compound, space group, functional, remark, "E_mix (ref. GeSi₂N₄ and ZrSi₂N₄, both Imma) [meV atom⁻¹]"
Ge1 N8 Si4 Zr1, C2/m, DFT-PBE, doubtful: it includes the strain energy of another functional's geometry, 30.29